First-principles data

| Crystal | Case | Method | Remark | ²⁷Al principal hyperfine constant A$_{ii}$ (smallest in magnitude) [MHz] | Principal ²⁷Al hyperfine coupling of second-largest magnitude [MHz] | Largest-magnitude principal value of the ²⁷Al hyperfine tensor [MHz] |
|---|---|---|---|---|---|---|
| AlN (aluminum nitride) | complex formed by Ca at the Al position and Ga at the Al position, charge 0, spin 1/2, about C1 symmetry, nucleus: Al with 4 N at 1.87 to 1.90 Å, 4.51 Å from the atom with the most spin | HSE06 | rough, as it's sensitive to the k-mesh; the isotropic part lacks core polarization | 1.48 | 1.48 | 6.36 |